beta-silicon nitride (#176), mercury substitutional on silicon (Hg(Si)), charge 0, spin 1, about Cs symmetry, nucleus: N with 2 Si at 1.73 Å and 1 Hg at 2.16 Å, with the most spin; HSE06; principal ¹⁴N hyperfine value (smallest in size) -3.92 MHz; principal ¹⁴N hyperfine value (middle in size) -4.73 MHz; principal ¹⁴N hyperfine value (largest in size) 49.4 MHz; core-polarization part of the isotropic ¹⁴N hyperfine coupling -18.0 MHz